Calculated properties

- film of V3Pd on AlGaAs2(001): r²SCAN with HSE06 band edges (remark: this method failed its lab check) electron barrier 0.88 eV, hole barrier 0.86 eV
- L12 VRh3(110) on a tetragonal InGaSb2(100) [zincblende (110)] substrate: r²SCAN+rVV10 with HSE06 band edges (remark: this method failed a lab check: a barrier's change between two metals on one substrate) electron barrier -0.02 eV, hole barrier 0.13 eV
- NiTe2/monolayer MoSSe (S side down): r²SCAN+rVV10 with HSE06 band edges (remark: this method failed a lab check: a barrier's change between two contacts, against spectra) electron barrier 0.396 eV, hole barrier 1.551 eV
- Cu on 4H-SiC(0001): r²SCAN with HSE06 band edges (remark: this method failed its lab check) electron barrier 1.69 eV, hole barrier 1.44 eV [experiment: Cu on SiC (4H): Schottky barrier for electrons 1.6 eV (300 K, n-type, I-V); Cu on SiC (6H): Schottky barrier for holes 1.53 eV (single crystal, (0001) face, p-type, interface formed at 400 C, capacitance-voltage)]
- L21 Co2FeAl(110) on a cubic BP(110) substrate: r²SCAN+rVV10 with HSE06 band edges (remark: this method failed a lab check: a barrier's change between two metals on one substrate) electron barrier 1.24 eV, hole barrier 0.71 eV
- rutile IrO2(101) on an orthorhombic AlInN2(110) [wurtzite (10-10)] substrate: r²SCAN+rVV10 with HSE06 band edges (remark: this method failed a lab check: a barrier's change between two metals on one substrate) electron barrier 1.42 eV, hole barrier 1.09 eV
- L21 Co2MnGe(111) on a cubic Cs2SnCl6(111) substrate: r²SCAN+rVV10 with HSE06 band edges (remark: this method failed a lab check: a barrier's change between two metals on one substrate) electron barrier 0.03 eV, hole barrier 3.89 eV
- a-Y0.7Hf0.3O1.2N0.3 on GaN: r²SCAN with hybrid band edges (remark: a learned potential made the glass; this method failed a lab check: barrier for electrons) electron barrier 1.278 eV
- hexagonal VP(10-10) on a cuprite Cu2O(110) substrate: r²SCAN+rVV10 with HSE06 band edges (remark: this method failed a lab check: a barrier's change between two metals on one substrate) electron barrier 0.91 eV, hole barrier 1.04 eV
- film of ZrRh3 on GaN(000-1): r²SCAN with HSE06 band edges (remark: this method failed its lab check) electron barrier 1.59 eV, hole barrier 1.56 eV
- Pm-3m Ti3AlC(110) on Pbcn MgTe2O5(001): r²SCAN+rVV10 with HSE06 band edges (remark: this method failed a lab check: a barrier's change between two metals on one substrate) electron barrier 1.18 eV, hole barrier 2.09 eV
- NaCl-type LaBi(100) on a hexagonal WSe2(0001) substrate: r²SCAN+rVV10 with HSE06 band edges (remark: this method failed a lab check: a barrier's change between two metals on one substrate) electron barrier 0.30 eV, hole barrier 1.11 eV